With HSE06 hybrid DFT, we obtain for C12H17Cl2NO4 (P-1) a computed band gap of 2.14 eV. Calculations on Al9Ga4Sc11 (Cmmm) with r2SCAN meta-GGA yield a computed band gap of 0.00 eV. Calculations on AgBr4KZn (P21/m) with HSE06 hybrid DFT yield a computed band gap of 3.99 eV. Calculations on Cs2Ge2S5 (C2/c) with HSE06 hybrid DFT yield a computed band gap of 3.68 eV.